First-principles data

HSE run on C on N's site with added H near the interface of Si3N4 on the polar faces of GaN, at a depth of 3.9 Å in GaN, measured from interface 1 between its Ga face (0001) and Si3N4 (remark: one site in one model; not checked against measurements) finished: defect passivation energy with a reservoir of H2 molecules and a mid-gap Fermi level in GaN (negative for an exothermic reaction) = -0.38 eV
HISS run on Si on Ga's site with added H near the interface of SiO2 on the polar faces of GaN, at a depth of 3.3 Å in GaN, measured from interface 1 between its Ga face (0001) and SiO2 (remark: one site in one model; not checked against measurements) finished: defect passivation energy with a reservoir of H2 molecules and a mid-gap Fermi level in GaN (negative for an exothermic reaction) = 0.64 eV
HSE run on Ga vacancy with added 2 H near the interface of Si3N4 on the polar faces of Al0.25Ga0.75N, in the Al0.25Ga0.75N layer, 3.2 Å from its metal-polar (0001) boundary with Si3N4 (interface 1) (remark: one site in one model; not checked against measurements) finished: defect passivation energy with a reservoir of H2 molecules and a mid-gap Fermi level in Al0.25Ga0.75N (negative for an exothermic reaction) = -5.21 eV
r²SCAN run on C on Si's site with added H near the interface of nitrided SiO2 on 4H-SiC(11-20), 6.8 Å into the 4H-SiC from interface 1 (remark: one site in one model; the passivant doesn't stay bonded at the defect; not checked against measurements) finished: passivation reaction energy referenced to H2 molecules, with the Fermi level at midgap of 4H-SiC (negative = exothermic) = 0.64 eV
HSE run on V_O–H complex near the a-Al2O3/β-Ga2O3(-201) interface, depth 3.3 Å in β-Ga2O3 (from interface 1) (remark: one site in one model; the passivant doesn't stay bonded at the defect; not checked against measurements) finished: passivation reaction energy (negative if exothermic) exchanging atoms with H2 molecules (Fermi level at mid-gap of β-Ga2O3) = -0.32 eV
HISS run on Al on Ga's site with added H near the interface of amorphous Al2O3 on amorphous InGaZnO4, 2.6 Å into the amorphous InGaZnO4 from interface 2 (remark: one site in one model; not checked against measurements) finished: DFT reaction energy of passivation against H2 molecules, E_F at mid-gap in amorphous InGaZnO4 (negative values exothermic) = -2.40 eV
HSE run on Ge dangling bond (backed by three O) after H addition, near the GeO2/Ge(111) interface, depth in a-GeO2 = 5.9 Å, relative to interface 2 (remark: one site in one model; its depth differs with its charge; a lower structure may be missing; not checked against measurements) finished: passivation energy relative to H2 molecules (negative if exothermic) with the Fermi level at Ge midgap = -1.26 eV
HISS run on an O vacancy with added 2 H near the interface of amorphous SiO2 on amorphous InGaZnO4, 5.6 Å into the amorphous SiO2 from interface 1 (remark: one site in one model; includes a wider rearrangement of the stack; an unsure charge correction; the passivant doesn't stay bonded at the defect; not checked against measurements) finished: DFT reaction energy of passivation against H2 molecules, E_F at mid-gap in amorphous InGaZnO4 (negative values exothermic) = -2.39 eV
HISS run on Si on Ga's site with added H near the interface of Al2O3 on GaN(0001), at a depth of 3.5 Å in GaN, measured from interface 1 between its Ga face (0001) and Al2O3 (remark: one site in one model; the passivant doesn't stay bonded at the defect; its depth differs with its charge; not checked against measurements) finished: defect passivation energy with a reservoir of H2 molecules and a mid-gap Fermi level in GaN (negative for an exothermic reaction) = 0.62 eV
r²SCAN run on V_O + 2 H near the a-HfO2/a-SiO2 interface, depth in a-HfO2 = 2.0 Å, relative to interface 1 (remark: one site in one model; the defect moves or rebonds away from this site; a lower structure may be missing; not checked against measurements) finished: DFT reaction energy of passivation against H2 molecules, E_F at mid-gap in amorphous HfO2 (negative values exothermic) = -0.09 eV
r²SCAN run on Ga vacancy with 2 extra H atoms near the Al2SiO5/GaN(0001) interface, at a depth of 3.5 Å in GaN, measured from interface 1 between its Ga face (0001) and Al2SiO5 (remark: one site in one model; the defect moves or rebonds away from this site; includes a wider rearrangement of the stack; not checked against measurements) finished: defect passivation energy with a reservoir of H2 molecules and a mid-gap Fermi level in GaN (negative for an exothermic reaction) = -4.52 eV
r²SCAN run on nitrogen vacancy with added hydrogen near the interface between Si3N4 and (001) silicon, depth in a-Si3N4 = 0.3 Å, relative to interface 1 (remark: one site in one model; the defect moves or rebonds away from this site; the passivant doesn't stay bonded at the defect; includes a wider rearrangement of the stack; not checked against measurements) finished: passivation energy relative to H2 molecules (negative if exothermic) with the Fermi level at Si midgap = 0.58 eV
r²SCAN run on C on O's site with added H near the interface of amorphous HfO2 on amorphous InGaZnO4, 6.1 Å into the amorphous InGaZnO4 from interface 1 (remark: one site in one model; includes a wider rearrangement of the stack; an unsure charge correction; the passivant doesn't stay bonded at the defect; its depth differs with its charge; not checked against measurements) finished: DFT reaction energy of passivation against H2 molecules, E_F at mid-gap in amorphous InGaZnO4 (negative values exothermic) = -1.52 eV
r²SCAN run on complex of hydrogen with silicon-site nitrogen close to where Si2N2O meets (001)-oriented Si, 3.9 angstroms inside the silicon from interface 1 (remark: one site in one model; an unsure charge correction; not checked against measurements) finished: passivation energy relative to H2 molecules (negative if exothermic) with the Fermi level at Si midgap = -1.84 eV
r²SCAN run on C substituting for O, with H added, near the a-HfO2/a-In3GaZn2O8 interface, depth in a-In3GaZn2O8 = 6.4 Å, relative to interface 2 (remark: one site in one model; includes a wider rearrangement of the stack; the passivant doesn't stay bonded at the defect; not checked against measurements) finished: DFT reaction energy of passivation against H2 molecules, E_F at mid-gap in amorphous In3GaZn2O8 (negative values exothermic) = -1.75 eV
HISS run on O vacancy plus 2 H close to the interface between Al2O3 and 4H-polytype SiC(0001), depth 0.8 Å in a-Al2O3 from interface 1, on Si-face 4H-SiC (0001) (remark: one site in one model; includes a wider rearrangement of the stack; not checked against measurements) finished: passivation reaction energy referenced to H2 molecules, with the Fermi level at midgap of 4H-SiC (negative = exothermic) = -0.74 eV